At the HISS + transition-state theory with r2SCAN prefactors level, a-InGaZnO4 (cooled at 3 K/ps) with interstitial H (simulation cell of 168 atoms, sample ID 1) (remark: a learned potential made the glass; the activation energy is too high, to judge by measurements; corrected for the glass's own relaxation) shows an activation energy for defect diffusion (charge +1, 100–400 °C) of 1.42 eV and a log10 of the pre-exponential factor of the diffusion coefficient in cm²/s, q = +1, from 100 to 400 °C of -1.0.
According to HISS + transition-state theory with r2SCAN prefactors, an O vacancy in amorphous In-Ga-Zn oxide (In:Ga:Zn = 1:3:2) (168-atom sample no. 3) (remark: a learned potential made the glass; not checked against measurements) has an activation energy for defect diffusion (charge +2, 100–400 °C) of 1.35 eV and a log10 of the pre-exponential factor of the diffusion coefficient in cm²/s, q = +2, from 100 to 400 °C of -1.4.
According to DD-PBE0 + transition-state theory with r2SCAN prefactors, interstitial H in non-crystalline In-Zn oxide of metal ratio In:Zn = 1:3 (simulation cell of 153 atoms, sample ID 7) (remark: a learned potential made the glass; the activation energy is too high, to judge by measurements) has an activation energy for defect diffusion (charge +1, 100–400 °C) of 1.32 eV and a log10 of the pre-exponential factor of the diffusion coefficient in cm²/s, q = +1, from 100 to 400 °C of -0.3.
At the HSE06 + transition-state theory with r2SCAN prefactors level, V_O in a-In-Ga-Zn-O (In:Ga:Zn = 1:2:1) (simulation cell of 171 atoms, sample ID 6) (remark: a learned potential made the glass; not checked against measurements) shows an activation energy for defect diffusion (charge +2, 100–400 °C) of 1.31 eV and a log10 of the pre-exponential factor of the diffusion coefficient in cm²/s, q = +2, from 100 to 400 °C of -1.5.